Calculated properties

According to DFT-LDA, the (110) surface of Sc2AlN3 (space group I4/mmm) (6.6 Å film) has an electron affinity of 3.24 eV.